Formula & Case & Method & Remark & Result \\
\hline
O vacancy near the amorphous Al$_{2}$O$_{3}$/β-Ga$_{2}$O$_{3}$($\bar{2}$01) interface & 6.0 Å into β-Ga$_{2}$O$_{3}$ from interface 1, site bonded to 4 Ga & HISS & one site in one model; the same calculation in HSE06 missed its lab check & E(+2/0) − E$_{V}$(β-Ga$_{2}$O$_{3}$) 3.96 eV \\
an O vacancy with added H near the interface of amorphous SiO2 on β-Ga2O3(-201) & 1.0 Å into the β-Ga2O3 from interface 1 & TASK & one site in one model; the passivant doesn't stay bonded at the defect; an unsure charge correction; its depth differs with its charge; the same calculation in HSE06 missed its lab check & E(+3/+1) − E$_{V}$(β-Ga$_{2}$O$_{3}$) 1.97 eV \\